1. YNiF₅ (space group C2/c): r²SCAN largest atomic moment 1.71 μB, magnetisation 0.00 T, lead of parallel spins over the best other order -13 meV per magnetic atom
2. InAl₂P₃ (space group Cc): HSE calculated least direct gap 2.50 eV, calculated band gap with spin-orbit coupling 2.29 eV
3. Sc₂Hf₃Ir₃Cu₂Sn₂Sb₃ (space group R3m): r²SCAN density 10.45 g/cm³, energy above competing phases 15 meV/atom, cohesive energy 5.55 eV/atom
4. SbSe₂ (space group C2/m): G0W0 with spin-orbit coupling calculated band gap 1.17 eV
5. RuAl₂ (space group I4/mmm): r²SCAN bulk modulus 185 GPa
6. (101)-oriented Cu₂InO₄ surface (space group I4₁/a): r2SCAN+U+rVV10 (remark: may be polar) surface energy 1.67 J/m2
7. CuCdGeO4 (space group Imma): HSE volume 11.4 Å³/atom
8. GaCrSe₃ (space group R3m): r2SCAN+rVV10 barrier to sliding 2.62 meV/Å²
9. C51S (space group R3), (01-12) surface: r²SCAN (remark: may be polar) surface energy 3.52 J/m2
10. In4Ga2O9 (space group Cmcm), (310) surface: r²SCAN surface energy 1.19 J/m2
11. EuZn₇Ni₈(CN)₃₂ (space group C2): r²SCAN formation energy 0.14 eV/atom
12. Ta₃Nb₂V₂S₂ (space group I4/mmm): r²SCAN density 9.72 g/cm³, cohesive energy 6.23 eV/atom, states at Fermi level 0.71 per eV per atom
13. Sr₂Ca₇N₆ (space group Cm): r²SCAN net magnetic moment 0.00 μB/atom
14. Zr₂N₂Te (space group C2/c): r²SCAN bulk modulus 96 GPa
15. Ag₂BeSiO₄ (space group Pca2₁): HSE calculated least direct gap 2.32 eV
16. HfSnN₂ (space group R3m): HSE calculated least direct gap 2.30 eV, calculated band gap with spin-orbit coupling 1.22 eV